Formula, Case, Method, Remark, Result
a-La₂O₃/a-HfO₂ stack, O atom (bonded to 4 La at 2.35 to 2.54 Å; 2.4 Å from the defect's centre; 3.1 Å into the amorphous La2O3 from the interface) at an O vacancy (charge +2; 3.5 Å into the amorphous La2O3 from the interface) in a stack, PBEsol ΔSCF on HSE06 geometries, atoms' shifts narrowly missed their lab check; one small model of the interface; includes a wider rearrangement of the stack, "EB(O 1s, with defect) − EB(O 1s, same atom without defect) 0.07 eV; contribution of initial-state effects to the oxygen 1s XPS shift compared with the same atom without the defect 0.12 eV; ΔEB^final(O 1s), screening term only, vs. the same atom without the defect -0.05 eV"
hydroxylated hexagonal La₂O₃(0001) (10.0 OH/nm²), "surface O atom (bonded to H and 3 La; donating an H bond to O; 0.1 Å below the adsorbate-free surface's top heavy atom) beside the adsorbed product of the step O-H* + O-Hf(C5H5)(NMe2)2* → (O)2Hf(C5H5)(NMe2)* + HNMe2 (earlier: HfCp(NMe2)3 binds at O-H and loses NMe2 as HNMe2), adsorbed at a surface density of 0.83 × 10¹⁴ per cm²", HSE06 ΔSCF on r²SCAN+rVV10 geometries, "its lab check passed, but had no case like this; one of several forms of this termination; the surface is metastable, as it has a lower form; the substrate's O line converged slowly; the product may have lower forms; a little less sure, as it converged slowly", O 1s relative binding energy (substrate line set to zero) 1.91 eV